r2SCAN meta-GGA predicts that Ti2NiPtAl2 (space group P-6m2, #187) has a formation energy of -0.73 eV per atom.
r²SCAN+rVV10 predicts that CsBiMgSe3 (space group P21/m, #11) has a formation energy of -1.09 eV per atom.
r²SCAN+rVV10 predicts that Rb4FeS4 (space group P42/nmc, #137) has a formation energy of -1.10 eV per atom.
r2SCAN meta-GGA gives HfMn4Ni15 (space group P4/mmm, #123) a formation energy of -0.24 eV per atom.
r2SCAN meta-GGA gives SrSb2O6 (space group P63/mcm, #193) a formation energy of -2.08 eV per atom.
r2SCAN meta-GGA predicts that HoBi2O4I (space group P4/mmm) has a formation energy of -2.11 eV per atom.
r2SCAN meta-GGA predicts that La2PdPt3Al4 (space group P-4m2) has a formation energy of -1.14 eV per atom.
r²SCAN+U gives Li4Mn3Fe3Sb2O16 (space group P1, #1) a formation energy of -1.95 eV per atom.
r2SCAN meta-GGA gives Ba2AuO4 (space group I4/mmm, #139) a formation energy of -1.83 eV per atom.
r²SCAN+U gives Ba2MnO4 (space group Pna21, #33) a formation energy of -2.56 eV per atom.
r2SCAN meta-GGA gives La2Bi2Ti3O12 (space group I4/mmm, #139) a formation energy of -2.99 eV per atom.
r²SCAN+rVV10 gives NaBeInCl4 (space group P21/m) a formation energy of -1.64 eV per atom.
r²SCAN+rVV10 predicts that C7H8N2O3S (space group P-1) has a formation energy of -0.34 eV per atom.
r²SCAN+rVV10 predicts that C17H13N3OS (space group P21/m, #11) has a formation energy of 0.00 eV per atom.
r²SCAN+U predicts that Li2MgVF6 (space group R3, #146) has a formation energy of -3.31 eV per atom.
r2SCAN meta-GGA predicts that LaYbAl3O7 (space group P21, #4) has a formation energy of -3.41 eV per atom.
r2SCAN meta-GGA predicts that HoCu2Si2 (space group I4/mmm) has a formation energy of -0.64 eV per atom.
r2SCAN meta-GGA gives Ba2PdHfO6 (space group Fm-3m, #225) a formation energy of -2.63 eV per atom.
r2SCAN meta-GGA predicts that Ti3TaNi2 (space group P4/mmm, #123) has a formation energy of -0.21 eV per atom.
r²SCAN+rVV10 predicts that FrNa2SbS4 (space group I-42m, #121) has a formation energy of -0.98 eV per atom.
r2SCAN meta-GGA gives Ni9CuAl2 (space group P4/mmm, #123) a formation energy of -0.26 eV per atom.
r2SCAN meta-GGA predicts that Sc6Pd5Pt (space group Immm, #71) has a formation energy of -0.98 eV per atom.
r2SCAN meta-GGA gives PrCd11 (space group Pm-3m, #221) a formation energy of -0.19 eV per atom.
r²SCAN+rVV10 gives TlSe2Cl6 (space group C2/c, #15) a formation energy of -0.54 eV per atom.